First-principles data

Formula & Symmetry & Method & G [GPa] & Young's modulus E [GPa] & experiment \\
\hline
Ca12Y18ZnGe18 & R-3m & r²SCAN & 45 & 108 & - \\
triclinic Ag2Nb3O9 & #1 & r²SCAN & 60 & 159 & - \\
HfTaCo3Ga & Cmc21 & r²SCAN & 66 & 175 & - \\
tetragonal HgAl2SiAs4 & #82 & r2SCAN+rVV10 & 39 & 100 & - \\
orthorhombic Y2BeO4 & #62 & r²SCAN & 64 & 163 & - \\
hexagonal MnAu6Al2 & #189 & r²SCAN & 32 & 91 & - \\
monoclinic Hf8C4N3 & #12 & r2SCAN+rVV10 & 174 & 421 & - \\
Nd3NS3 & Pnma & r²SCAN & 32 & 83 & - \\
triclinic Na2BaNiAl20TiO35 & #2 & r²SCAN & 93 & 236 & - \\
tetragonal Zn3Ga2Ge3As8 & #81 & r2SCAN+rVV10 & 45 & 112 & - \\
orthorhombic Rb2GdScO4 & #58 & r2SCAN+rVV10 & 55 & 138 & - \\
orthorhombic Ni4GaN & #65 & r²SCAN & 72 & 193 & - \\
gamma-TiCu & #129 & r²SCAN & 67 & 175 & TiCu (amorphous): Young's modulus 96.7 GPa (293 K) \\
orthorhombic ScHfZrCo3Si3 & #33 & r²SCAN & 94 & 235 & - \\
tetragonal Nb5Tc4Ir & #123 & r²SCAN & 100 & 265 & - \\
triclinic K12Cd6Te11 & #1 & r²SCAN & 7 & 17 & - \\
monoclinic La6AgBi5 & #12 & r²SCAN & 23 & 59 & - \\
B2 YCu & - & r²SCAN & 38 & 97 & - \\
orthorhombic YZr2V3N3 & #25 & r²SCAN & 119 & 296 & - \\
monoclinic Na4Nb2SbAsO12 & #5 & r²SCAN & 69 & 174 & - \\
tetragonal K2CuAlP2 & #115 & r2SCAN+rVV10 & 24 & 60 & - \\
monoclinic CuMnTeO6 & #5 & r2SCAN+U & 57 & 150 & - \\
orthorhombic RaPdSi & #62 & r²SCAN & 18 & 47 & - \\
Ta6Au5C4 & P63/mmc & r²SCAN & 91 & 239 & - \\
hexagonal antiperovskite Ba3SbN & - & r2SCAN+rVV10 & 16 & 42 & - \\
AgCuReCl6 & R3 & r2SCAN+rVV10 & 11 & 30 & - \\
trigonal Ta3W12ReN24 & #162 & r²SCAN & 197 & 477 & - \\
orthorhombic HfZr11Si6 & #42 & r²SCAN & 97 & 234 & - \\
orthorhombic Ni8Al15SiO32 & #35 & r²SCAN & 112 & 288 & - \\
orthorhombic TiIrO4 & #65 & r²SCAN & 105 & 279 & - \\
trigonal Cs3Sc8Th3Se16 & #156 & PBEsol & 25 & 64 & - \\
Sc2ZrTi2N5 & R-3m & PBEsol & 183 & 444 & - \\